Computed values

At the rMGGAC level, tetragonal Ni2 Pd1 Si2 (I4/mmm) shows a N(E) within ~0.2 eV of E_F of 0.617 states/eV per atom.

According to r2SCAN+rVV10, trigonal Nb1 Re1 S1 Te3 (P3m1) has a N(E) within ~0.2 eV of E_F of 0.932 states/eV per atom.

According to r2SCAN+rVV10, tetragonal Ag4 In3 (I4/mmm) (remark: doubtful) has a N(E) within ~0.2 eV of E_F of 0.262 states/eV per atom.

According to r2SCAN, WTa2S2Te4 (P3m1) has a N(E) within ~0.2 eV of E_F of 0.848 states/eV per atom.

At the r2SCAN level, NiAgF4 (Cmmm) (remark: doubtful: the cells may be in different spin or electronic states, so their differences needn't come from the stated change) shows a N(E) within ~0.2 eV of E_F of 0.338 states/eV per atom.

According to PBEsol, trigonal Al2 C2 Ta1 Ti3 (P3m1) (+1.5% biaxial strain in the (10-10) plane) has a N(E) within ~0.2 eV of E_F of 0.369 states/eV per atom, a strain energy per atom of 6.601 meV/atom and an average in-plane normal stress (+ tensile, − compressive) of 5.091 GPa.

According to LDA, Pd5Cu4 (I4/mmm) (+1% biaxial strain in the (100) plane) has a N(E) within ~0.2 eV of E_F of 0.782 states/eV per atom.

At the PBEsol level, cubic Au1 Mg1 Ru1 Ta1 (F-43m) (on the lattice of MgTaRuIr) shows a N(E) within ~0.2 eV of E_F of 0.752 states/eV per atom, an average Fermi velocity of 3.843 10⁵ m/s, a C11 of 231.2 GPa, a C12 of 265.1 GPa and a C44 of 95.23 GPa.